Simulation summary

## Ti2AlC MAX phase, Cl_C, 1-in-8 replacement
HSE06 results
near-Fermi-level density of states (DOS, window half-width ≈ 0.4 eV): 0.338 states/eV per atom

## TaCo2Ni [R-3m], (0001) facet, 6.2 Å slab
PBEsol results
mean NN distance: 2.516 Å
geometric slab thickness excluding atomic radii: 4.147 Å
minimum atomic pair distance r_min: 2.510 Å

## Ga2SeSTe [Cc]
PBEsol results
formation enthalpy: -0.5 eV atom⁻¹

## VCr2Fe6 [Immm]
r2SCAN results
remark: doubtful
volumetric mass density: 7.486 g/cm³
mean NN distance: 2.493 Å
unit cell dimension a: 2.918 Å
cell parameter along the b axis: 8.488 Å
lattice parameter c: 8.777 Å
average distance from Cr to its 8 nearest neighbors: 2.513 Å

## La3Y3PSb5 [P1]
HSE06 results
remark: doubtful: it includes the strain energy of another functional's geometry
La6PSb5–Y6PSb5 mixing energy (C2/m endmembers as reference): 13.47 meV/atom

## Sc3SiTe2 [C2/m], (010) facet, 12.0 Å slab
HSE12 results
near-Fermi-level density of states (DOS, window half-width ≈ 0.2 eV): 0.426 states/eV per atom

## Ta4IrRuAl6 [P-3m1]
PBEsol results
formation enthalpy: -0.5 eV atom⁻¹

## Hf2Ta2AlC3 [P63/mmc]
r2SCAN+SOC results
formation enthalpy: -0.9 eV atom⁻¹

## Sr2IrGa2 [C2/m], (010) facet, 4.3 Å slab
HSE06 results
remark: doubtful: it includes the strain energy of another functional's geometry
γ_surf: 0.6 J/m²

## TaVO5 [Pnma], Ge_O (site 3 of 4), 1-in-20 replacement
PBEsol results
remark: doubtful: differences from other cells or methods may come from unequal k-meshes, smearings or other settings
maximum spin magnetic moment on a single atom: 0.812 Bohr magnetons

## Au2Ag3Zn6 [C2/m], (100) facet, 6.2 Å slab
PBEsol results
work function φ: 4.4 eV

## Mg2NiGa3 [Cmcm], (010) surface, 8.5 Å film
HSE06 results
work function φ: 3.9 eV

## RhPt2Zn [I4/mmm], (100) surface, 7.7 Å film
PBEsol+DMFT results
largest lasting magnetic moment of any d shell in the paramagnetic regime: 0.262 Bohr magnetons
highest instantaneous on-site magnetic moment of the d electrons: 1.256 Bohr magnetons
mass enhancement factor: 1.190

## NaBa2Ta3O9 [P-3m1], neutral Ta_i, calculated in a cell of 30 atoms
HSE06 results
near-Fermi-level density of states (DOS, window half-width ≈ 0.4 eV): 0.180 states/eV per atom

## Ag6Al [C2/m], (001) facet, 6.3 Å slab
mBEEF results
theoretical band gap Eg: 0.0 eV

## KTlCdSnTe4 [I222], (010) facet, 12.6 Å slab
HSE06 results
theoretical lowest direct band-gap energy E_dir: 2.057 eV

## Sr2CdBi2 [Cmc21]
HSE06 results
volume per atom: 36 Å3/atom

## TaRh2 [Cmcm]
r2SCAN results
near-Fermi-level density of states (DOS, window half-width ≈ 0.2 eV): 0.619 states/eV per atom

## ZrPdSi [Pnma], Bi_Zr, 1-in-8 replacement
HSE06 results
theoretical E_LUMO − E_HOMO: 0.000 eV

## Gd2ZrO5 [Cmcm]
PBEsol results
conduction-band effective mass: 1.27 mₑ

## Sn3GeS4Se4 [Pm]
optB88-vdW results
remark: doubtful
conduction-band effective mass: 0.42 mₑ

## BaMg2Ag2Ga2 [R-3m], Al_Ga, 1-in-8 replacement
PET-OMAD-S (machine-learned potential) results
substitution energy: 0.4 eV

## Y2PtAl [P4/mmm], (110) facet, 12.5 Å slab
r2SCAN results
mean NN distance: 2.965 Å
geometric slab thickness excluding atomic radii: 10.28 Å
minimum atomic pair distance r_min: 2.820 Å

## CeH2P2O6, nanosheet
PBEsol results
unit cell dimension a: 5.724 Å
thickness between the outermost atoms: 6.226 Å